Computed values

PET-OMAD-S (machine-learned potential) run on WMoC (I-4m2) finished: formation energy = -0.1 eV/atom
PBEsol run on ordered Mg0.5Zn0.5Se (P63mc) finished: formation energy = -0.9 eV/atom
PET-OMAD-S (machine-learned potential) run on ordered KI0.75Cl0.25 (Pm-3m) finished: formation energy = -1.7 eV/atom
PET-OMAD-S (machine-learned potential) run on Mg3CdAg4 (Im-3m) finished: formation energy = -0.2 eV/atom
PBEsol run on ordered Ga0.25Al0.75As (P-43m) finished: formation energy = -0.4 eV/atom
r2SCAN run on HfZrCN (P3m1) finished: formation energy = -1.4 eV/atom
PBE run on YAlN2 (yttrium aluminum nitride) (P4/nmm) (remark: doubtful: it includes the strain energy of another functional's geometry) finished: formation energy = -1.2 eV/atom
LDA run on AgTlI2 (I4/mcm) (remark: doubtful: it includes the strain energy of another functional's geometry) finished: formation energy = -0.6 eV/atom
r2SCAN run on BP (Fm-3m) finished: formation energy = 0.7 eV/atom; vs experimental value: BP (phase not stated): formation enthalpy -27.6 kcal/mol (298 K, crystalline, fluorine bomb calorimetry)
PET-OMAD-S (machine-learned potential) run on SnZrSe4 (tin zirconium selenide) (I-4) finished: formation energy = -0.6 eV/atom
MACE-MPA-0 (machine-learned potential) run on VNb (Pm-3m) finished: formation energy = 0.1 eV/atom
r2SCAN run on PbBe2P2 (lead beryllium phosphide) (P-3m1) finished: formation energy = -0.2 eV/atom
MACE-MPA-0 (machine-learned potential) run on ordered In0.5Al0.5P (R-3m) finished: formation energy = -0.2 eV/atom
PBEsol run on Ru-W-Mo compound RuWMo2 (Fm-3m) finished: formation energy = 0.2 eV/atom
r2SCAN run on beta-cristobalite SiO2 (I-42d) (remark: doubtful: it includes the strain energy of another functional's geometry) finished: formation energy = -3.1 eV/atom; vs experimental value: SiO2 (α): formation enthalpy -910.7 kJ/mol (single crystal, 298.15 K, calorimetry)
PBEsol run on YLu3Ni4Sb4 (yttrium lutetium nickel antimonide) (P-43m) finished: formation energy = -0.9 eV/atom
LDA run on NbIr (P4/mmm) finished: formation energy = -0.5 eV/atom
LDA run on NbFeSb (F-43m) finished: formation energy = -0.5 eV/atom
PBEsol run on Hf-Ni compound Hf2Ni (I4/mcm) finished: formation energy = -0.3 eV/atom
r2SCAN run on RuCoNiAl3 (P4mm) finished: formation energy = -0.7 eV/atom
MACE-MPA-0 (machine-learned potential) run on SrAl2Ge2 (P-3m1) finished: formation energy = -0.4 eV/atom
PBEsol run on WIrGe2 (tungsten iridium germanide) (Fm-3m) finished: formation energy = 0.1 eV/atom
PBEsol run on shandite Ni3Pb2S2 finished: formation energy = -0.4 eV/atom
PBEsol run on SnSi2 (tin silicide) (I41/amd) finished: formation energy = 0.2 eV/atom
PET-OMAD-S (machine-learned potential) run on NaSbTe2 (R-3m) finished: formation energy = -0.4 eV/atom
MACE-MPA-0 (machine-learned potential) run on Mg3N (magnesium nitride) (P6322) finished: formation energy = -0.3 eV/atom
PBEsol run on TaSiC2 (R3m) finished: formation energy = 0.1 eV/atom
PBE run on TaNb2CN2 (P3m1) (remark: doubtful: it includes the strain energy of another functional's geometry) finished: formation energy = -0.9 eV/atom
PBE run on Ti2CN (R3m) finished: formation energy = -0.9 eV/atom
PBE+D3 run on cubic zinc selenide finished: formation energy = -0.7 eV/atom; vs experimental value: formation enthalpy -163 kJ/mol (298 K)
PET-OMAD-S (machine-learned potential) run on GaSbBP3 (P3m1) finished: formation energy = 0.1 eV/atom
PBE run on TiMoC (titanium molybdenum carbide) (I-4m2) finished: formation energy = -0.4 eV/atom